DFT results

CoCu₃Al₂ (R-3m), Pt-for-Cu substitution (Pt_{Cu}) (8-fold site), 16.7% Pt substitution by PBEsol -> unit-cell parameter a 3.843 Å, lattice parameter c 20.54 Å, average of the 8 shortest interatomic distances from the doping site 2.552 Å, change in average atomic volume 2.041 %
(010)-oriented ordered AlP₀.₂₅As₀.₅Sb₀.₂₅ surface (Cm), film thickness 10.2 Å by optB88-vdW -> γ_surf 0.8 J m-2
(10-11)-oriented lonsdaleite germanium surface, H-capped slab of thickness 7.7 Å by r2SCAN -> ionization potential (IP) 4.6 eV
titanium(II) sulfide (TiS), thin (11-20)-oriented layer, ≈8 Å thick, S → O substitution at the outermost S sites by PBE -> work function 3.0 eV
ZrSn₃S₈ (P2/m) by MACE-MPA-0+D3(BJ) (machine-learned potential) -> ΔEf -0.8 eV per atom
Sc₂AlN₃ (P-3m1), neutral N-site vacancy (V_{N}) (next to 6 Sc), 24 atoms per supercell by PBEsol -> mean radial displacement of the defect's first coordination shell (positive outward) 0.048 Å, displacement d_max of the most displaced host atom 0.048 Å
Ti₂CuZnSi₄ (P-4m2) by PBEsol -> density of states within about 0.4 eV of the Fermi energy 0.243 states/eV per atom
TiTaGe₂Si₂ (F222) by PBEsol -> density of states within about 0.4 eV of the Fermi energy 0.299 states/eV per atom
Bi₃SbTe₆ (Cm), two-dimensional crystal, layer count 2 by PET-MAD-S 1.6+D3(BJ) (machine-learned potential) -> cleavage energy 0.3 J m-2
Au₂Ag₃Pd₃In₂ (Pm) by PBE -> atomic volume 18 Å³ per atom
Ru (Fm-3m) by PBE -> density of states within about 0.4 eV of the Fermi energy 1.053 states/eV per atom
rock-salt cadmium sulphide, neutral Li at an interstitial site (Liᵢ), 32 atoms per supercell by BLYP (remark: doubtful) -> M_tot per cell 0.017 μB, max. atomic spin moment ms 0.001 μB
MgHgZn3S5 (Cm), neutral Hg-on-Zn antisite (site 3 of 3), 30-atom cell, from the pure elements by PET-OMat-S (machine-learned potential) -> formation energy 1.4 eV
AuCuSn₂ (P-3m1) by PBE -> single-crystal elastic constant C13 51.57 GPa, single-crystal elastic constant C33 142.8 GPa, single-crystal elastic constant C44 35.62 GPa
(110)-oriented cubic aluminum antimonide surface, film thickness 6.6 Å by MACE-MPA-0 (machine-learned potential) -> γ_surf 0.5 J m-2
zinc-blende HgSe (F-43m) by PBE (remark: doubtful) -> speed of sound (longitudinal, polycrystalline) 2.778 km s⁻¹, transverse sound velocity vt of the polycrystalline aggregate 1.254 km s⁻¹, Debye temperature ΘD from the average sound velocity 134.5 K [observed: Debye temperature = 151 K (zincblende, from elastic constants, low-temperature limit)]
In₅AlAs₆ (Cm) by PET-MAD-S 1.6+D3(BJ) (machine-learned potential) -> Hill shear modulus 26.38 GPa, Young's modulus E in the Hill approximation 68.96 GPa, Poisson's ratio (Hill) 0.307, Vickers hardness (empirical model) 3.984 GPa
HfZr3N4 (Pm-3m) by SevenNet-0 (machine-learned potential) -> ΔEf -1.7 eV per atom
(0001)-oriented rhombohedral antimony surface, film thickness 7.4 Å by PBEsol -> γ_surf 0.3 J m-2
elemental silver (Ag) (Fm-3m) by r2SCAN+SOC (remark: doubtful) -> density of states within about 0.4 eV of the Fermi energy 0.257 states/eV per atom
Mg₃Cd₃S₄Se₂ (Cm), neutral Cd-on-Mg antisite (Cd_{Mg}) (next to 5 S and 1 Se), 36-atom simulation cell, with respect to the elemental phases by PBEsol -> formation energy 1.8 eV
zinc-blende SiGe (F-43m), neutral F interstitial, 32-atom cell by HSE06 -> calculated width of the largest electronic gap close to EF 0.643 eV, calculated energy gap between occupied and unoccupied states 0.000 eV [observed: Si0.5Ge0.5 (alloy, amorphous): optical gap = 1.45 eV (film, hydrogenated a-Si,Ge:H, about 50 at.% Ge, glow discharge, Tauc plot)]
YTaC₂ (R-3m) by LDA -> density of states within about 0.4 eV of the Fermi energy 0.182 states/eV per atom
Y₂HfSiO₇ (Cm) by MACE-MPA-0 (machine-learned potential) (remark: without LO-TO splitting) -> maximum zone-center phonon frequency (no LO-TO splitting) 903 cm-1
SnGeS2Se2 (Pm), sheet, 3 layers by r2SCAN+rVV10 -> calculated lowest direct band-gap energy E_dir 0.411 eV
rutile HfO2 (P42/mnm), (001) surface, 8.1 Å film by PBE -> E_vac − E_CBM 2.0 eV [observed: HfO2 (phase not stated): electron affinity = 2.7 eV]
ThRhSi3 (I4mm), (100) surface, 8.5 Å film by r2SCAN (remark: doubtful) -> density of states within about 0.2 eV of the Fermi energy 0.240 states/eV per atom
CSi₃ (Cm) by SCAN -> density of states within about 0.4 eV of the Fermi energy 0.131 states/eV per atom
NaAgO (I4/mmm), neutral Li at an interstitial site (Liᵢ), 36 atoms per supercell by PBEsol -> calculated width of the largest electronic gap close to EF 0.669 eV, calculated energy gap between occupied and unoccupied states 0.000 eV
Co₅Os (R32) by PBEsol -> net spin moment 0.8 Bohr magnetons per atom
φ-AgIn2 (I4/mcm), (101) surface, 11.1 Å film by r2SCAN -> γ_surf 0.5 J m-2
(010)-oriented ordered Na₀.₅Li₀.₅SbSe₂ surface (Cm), film thickness 8.6 Å by HSE06@PBE -> calculated energy band gap 0.7 eV